First-principles data

Crystal; Symmetry; System; Functional; Remark; Result
Zr3GeAs; #63; -; vdW-DF2; -; formation energy -0.60 eV per atom
Co2Pt2PdNi; #99; +1.5% biaxial strain in the (001) plane; mBEEF; -; magnetic moment 1.02 μB/atom
V5Cu; P4/mmm; on the lattice of Nb5Cu; DFT (r2SCAN); -; "mean nearest-neighbor separation 2.753 Å; mean distance between the vanadium site and the 14 closest atoms 2.982 Å"
Ba2GeO2S2; P21/m; -; evGW0@r2SCAN; -; calculated energy gap 4.83 eV
ZrNi2Zn3; #191; -; DFT (LDA); doubtful: the average over energy may be far from the value at the Fermi level itself, and can even change the other way; DOS near E_F (about ±0.2 eV) 0.698 states/eV per atom
Zr5SnN8; #216; -; DFT (r2SCAN); -; volume per atom 13.6 A^3/atom
MgAg2ZrSe4; #82; -; r2SCAN+D3(BJ); -; directionally averaged hole effective mass (harmonic mean) 1.129 mₑ
NbVSe4; #6; on the lattice of NbMoSe4; PBEsol+SOC; -; "DOS near E_F (about ±0.2 eV) 0.585 states/eV per atom; maximum local spin moment 0.991 Bohr magnetons; largest absolute orbital contribution to an atom's magnetic moment 0.013 Bohr magnetons"
Ca2TiO4; #139; -; DFT (r2SCAN); -; optical transition energy (median) 7.498 eV
Cr4AlN3; P63/mmc; -; DFT (r2SCAN); -; "DOS near E_F (about ±0.4 eV) 0.428 states/eV per atom; electron spin polarization in an energy window around E_F 11.54 %; maximum local spin moment 2.837 Bohr magnetons"
Co5NiCu; #107; -; TM; -; calculated energy gap 0.00 eV
InB3N2P2; Pmm2; -; PET-OMat-S (machine-learned potential); doubtful: it includes the strain energy of another functional's geometry; formation energy 0.06 eV per atom